Simulation summary

## ordered Sn0.5Ge0.25Si0.25O2 in #6
DFT (PBE) results
cell length a: 4.555 angstrom
b lattice parameter: 3.035 angstrom
c lattice constant: 9.251 angstrom
∠(a, c) of the conventional cell: 90.48 degrees

## hafnium nitride in #216
DFT (PBE) results
cell length a: 4.907 angstrom